DFT results

[r²SCAN+rVV10] YNi2(111)/TiGe2(010) stack: work of interfacial separation = 3.47 J m-2, minimum distance across the interface d_min = 2.30 angstrom, work function difference (YNi2 minus TiGe2) = -0.98 eV